GGA-PBEsol gives C15 Laves phase CeIr2 a V/N of 17.8 Å³ per atom.